Simulation summary

[HSE06] LaY4Se5 [#166], neutral interstitial Se (Se(i)), cell size N_atoms = 30: density of states within about 0.4 eV of the Fermi level = 0.377 states/eV per atom
[r2SCAN] La2Y3ScTe6 [#2], neutral La vacancy (V(La)), cell size N_atoms = 36: density of states within about 0.4 eV of the Fermi level = 0.638 states/eV per atom
[MS-PBEl] Sc3AsTe3 [#11]: density of states within about 0.4 eV of the Fermi level = 0.170 states/eV per atom
[PBEsol] Sc3RhAu2 [#123], neutral Sc vacancy (V(Sc)) (next to 4 Au, 4 Rh and 6 Sc), cell size N_atoms = 24: density of states within about 0.4 eV of the Fermi level = 0.761 states/eV per atom